[HSE] vacant N site with H introduced at the defect near the boundary between Si3N4 and (001)-oriented Si, 2.1 Å deep in a-Si3N4, measured from interface 1 (remark: one site in one model; one charge is only metastable; includes a wider rearrangement of the stack; the defect moves or rebonds away from this site; this method missed its lab check): defect level (+1/0) above EV of silicon = -2.38 eV, defect level (0/-1) above EV of silicon = 2.39 eV
[HSE] an O vacancy near the interface of HfO2/SiO2 on Si(110), 0.3 Å into the amorphous SiO2 from interface 2, the first interface of SiO2 with HfO2, at a site bonded to 1 Hf + 1 Si (remark: one site in one model; a metastable level; includes a wider rearrangement of the stack; this method missed its lab check): defect level (+1/0) above EV of silicon = 0.46 eV, separation of the Si conduction-band bottom from the +1/0 charge-state transition level, E_CBM − ε = 0.67 eV, +1/0 trap level above the valence band edge of amorphous SiO2 = 4.16 eV, depth of the (+1/0) defect level below the conduction band edge of amorphous SiO2 = 3.31 eV, +1/0 trap level above the valence band edge of amorphous HfO2 = 3.31 eV, depth of the (+1/0) defect level below the conduction band edge of amorphous HfO2 = 2.24 eV
[r²SCAN] interstitial Cu atom close to the interface between SiO2 and Si(001) (model no. 2), 2.7 Å into the Si from interface 1, bonded to 1 O + 6 Si at charge +1, bonded to 1 O + 1 Si at charge -1 (remark: one site in one model; includes a wider rearrangement of the stack; its depth differs with its charge): defect level (+1/-1) above EV of silicon = 0.70 eV
[HSE] interstitial H near the interfaces of the Si(001)/SiO2/ZrO2 stack, 0.4 Å into a-ZrO2 from interface 2 (first SiO2-ZrO2 interface), bonded to 1 O for q = +1, to 2 Zr for q = -1 (remark: one site in one model; one charge is only metastable; includes a wider rearrangement of the stack; the H stays a proton, with its electrons on the stack's own atoms; this method missed its lab check): defect level (+1/0) above EV of silicon = 1.70 eV, separation of the Si conduction-band bottom from the +1/0 charge-state transition level, E_CBM − ε = -0.58 eV, +1/0 trap level above the valence band edge of amorphous SiO2 = 5.17 eV, depth of the (+1/0) defect level below the conduction band edge of amorphous SiO2 = 2.30 eV, +1/0 trap level above the valence band edge of amorphous ZrO2 = 4.80 eV, depth of the (+1/0) defect level below the conduction band edge of amorphous ZrO2 = 0.26 eV
[HISS] V_O–NH complex near the Al2O3/Si(001) interface, interface 1 (upper Si(001) against Al2O3) + 0.2 Å into a-Al2O3 (remark: one site in one model; one charge is only metastable; the passivant doesn't stay bonded at the defect; its rebonding leaves an atom further out short of a bond; the same calculation in HSE06 missed its lab check): defect level (0/-1) above EV of silicon = 1.99 eV, defect level (0/-2) above EV of silicon = 1.87 eV, defect level (-1/-2) above EV of silicon = 1.75 eV